Computed values

We ran r2SCAN on Co3Ni4 [I4/mmm] and found that its B0 is 222 GPa.